Simulation summary

UGa2 (P6/mmm) by r²SCAN -> color coordinate L* 77, CIELAB a* 0.00, CIELAB b* 5, C* value in CIELAB color space 5
rubidium lanthanum neodymium sulfide Rb2LaNdS4 (P2/m, #10) by HSE (remark: 4f levels left out) -> computed electronic band gap 3.28 eV
cubic Pb2Sb2O7 by r²SCAN -> ωp 1.62 eV, root mean square (RMS) electron velocity on the Fermi surface 1.65 ×10⁵ m/s, figure of merit ρ0λ 74.5 ×10⁻¹⁶ Ω m², degree of spin polarization of the current 6 %
rubidium potassium silver bromide Rb3K2AgBr6 (C2/m, #12) by r²SCAN+rVV10 -> V/N 34.9 Å^3/atom
Fr2AgBiF6 (Fm-3m) by r²SCAN -> distance to the convex hull 0.0 meV per atom, density 6.96 g/cm³, SOC-corrected formation energy -2.396 eV/atom
Sc5In intermetallic (Cm, #8) by r²SCAN -> Fermi-level density of states 0.74 per eV per atom
ytterbium iridium boride YbIr3B2 (P6/mmm, #191) by r²SCAN -> V/N 13.2 Å^3/atom
calcium tin oxide Ca6SnO8 (Fm-3m, #225), 119Sn Mössbauer effect by r²SCAN -> Sn Mössbauer isomer shift with respect to CaSnO3 or SnO2 0.24 mm/s, electric quadrupole splitting at the tin nucleus 0.00 mm/s
Rh2IrZn8 (Immm) by r²SCAN -> Rh 4d PDOS per atom integrated over occupied states 8.9, occupied Rh 4d band centre relative to EF -2.34 eV, Ir 5d PDOS per atom integrated over occupied states 8.6, occupied Ir 5d band centre relative to EF -2.74 eV, Zn 3d PDOS per atom integrated over occupied states 10, occupied Zn 3d band centre relative to EF -7.42 eV
BaGd2S4 (Pnma) by r²SCAN+rVV10 -> second-order elastic constant C44 40.7 GPa, second-order elastic constant C55 26.9 GPa, second-order elastic constant C66 34.4 GPa
L21 Co2TaGa by r²SCAN -> interband contribution to ε2 at 3 eV 30, interband contribution to ε2 at 5 eV 13
sodium copper indium selenide NaCuIn2Se4 (I-4, #82) by r²SCAN+rVV10 shifted to the HSE06 gap -> refractive index in the long-wavelength limit 2.60, optical dielectric constant 6.78, index of refraction n for 589 nm light 2.86, optical anisotropy Δn in the long-wavelength limit 0.052, refractive-index anisotropy at 589 nm 0.162, direct optical absorption onset E_onset at 1 μm⁻¹ 1.42 eV
copper magnesium fluoride Cu2MgF6 (Pnnm, #58) by r²SCAN -> Pugh's ratio B/G 1.92, P-wave velocity VP 4.90 km/s, S-wave velocity VS 2.71 km/s, average speed of sound 3.02 km/s, Debye temp. 395 K, minimum lattice thermal conductivity 1.1 W m⁻¹ K⁻¹
Tl3NpF8 (Pm-3m) by r²SCAN shifted to the HSE06 gap -> refractive index in the long-wavelength limit 1.85, optical dielectric constant 3.44, index of refraction n for 589 nm light 1.99, direct optical absorption onset E_onset at 1 μm⁻¹ 2.24 eV, computed optical absorption onset relative to Eg 0.09 eV, direct optical absorption onset E_onset at 10 μm⁻¹ 2.75 eV
barium lanthanum copper sulfide BaLaCuS3 (Pnma, #62) by r²SCAN -> unsigned quadrupole coupling constant (QCC) of La 33.2 MHz, highest-frequency La NQR line 6.82 MHz, Cu-site Vzz -3.79 ×10²¹ V/m², (Vxx − Vyy)/Vzz at the Cu site 0.15, unsigned quadrupole coupling constant (QCC) of Cu 20.2 MHz, highest-frequency Cu NQR line 10.1 MHz
calcium niobium oxide Ca2Nb2O7 (C2/m, #12) by r²SCAN -> second-order elastic constant C44 37.2 GPa, second-order elastic constant C55 41.7 GPa, second-order elastic constant C66 31.9 GPa, second-order elastic constant C15 -12.6 GPa, second-order elastic constant C25 18.7 GPa, second-order elastic constant C35 -0.2 GPa
barium beryllium cadmium hydride BaBe2CdH8 (P-3m1, #164) by r²SCAN -> E_form -0.20 eV/atom
vanadium tungsten oxide VWO4 (P-1, #2) by r²SCAN+U -> electron effective mass m* 2.40 m0
YScCTe (P63mc) by HSE -> computed electronic band gap 0.00 eV
cobalt rhodium antimonide CoRh3Sb4 (Pm, #6) by r²SCAN -> mean net atomic charge of Co from Bader analysis -0.04 e, mean net atomic charge of Rh from Bader analysis -0.51 e, mean net atomic charge of Sb from Bader analysis 0.40 e
sodium barium phosphide Na4Ba3P4 (Immm, #71) by r²SCAN + spin-orbit coupling -> r²SCAN bandgap including SOC 0.54 eV
Mg8Pt2Au intermetallic (Immm, #71) by r²SCAN -> hyperbolic bandwidth 0.00 eV, ⟨ε2^inter⟩ (800–2500 nm) 45
sodium cerium bromide NaCeBr4 (C2/m, #12) by HSE -> computed minimum direct band gap 4.18 eV
PdCu4Au5 (P4/mmm) by r²SCAN -> reflectivity for light of wavelength 450 nm 53 %, reflectivity for light of wavelength 550 nm 63 %, reflectivity for light of wavelength 633 nm 70 %, reflectivity for light of wavelength 650 nm 72 %